Calculated properties

Crystal	Case	Theory	Result
substitutional Mo at a site 3.7 Å below the Cu(110) surface	-	rev-vdW-DF2	height of Mo above the clean surface's top atoms -3.71 Å; displacement of Mo from the lattice site 0.03 Å; distance from Mo to the nearest Cu 2.57 Å; Bader charge of Mo 0.49 e; largest displacement of a host atom 0.11 Å
Mo_Al in NiAl(110) (Al/Ni-terminated, site depth 4.2 Å)	-	rev-vdW-DF2	height of Mo above the clean surface's top atoms -4.12 Å; displacement of Mo from the lattice site 0.05 Å; distance from Mo to the nearest Ni 2.49 Å; distance from Mo to the nearest Al 2.88 Å; Bader charge of Mo 0.37 e; largest displacement of a host atom 0.06 Å
Mo in place of one Al atom 2.7 Å below the Al-terminated γ-TiAl(110) surface	indices of the four-atom cell	rev-vdW-DF2	height of Mo above the clean surface's top atoms -2.75 Å; displacement of Mo from the lattice site 0.01 Å; distance from Mo to the nearest Ti 2.76 Å; distance from Mo to the nearest Al 2.80 Å; Bader charge of Mo -1.47 e; largest displacement of a host atom 0.09 Å
single Mo-for-W substitution in the uppermost atomic plane of W(110)	-	rev-vdW-DF2	height of Mo above the clean surface's top atoms 0.01 Å; displacement of Mo from the lattice site 0.01 Å; distance from Mo to the nearest W 2.69 Å; Bader charge of Mo 0.04 e; largest displacement of a host atom 0.01 Å
Mo_Si in MoSi2(112) (tetragonal phase, Si termination, depth 4.4 Å)	-	rev-vdW-DF2	height of Mo above the clean surface's top atoms -3.68 Å; displacement of Mo from the lattice site 0.68 Å; distance from Mo to the nearest Mo 2.48 Å; distance from Mo to the nearest Si 2.63 Å; Bader charge of Mo 0.29 e; largest displacement of a host atom 0.53 Å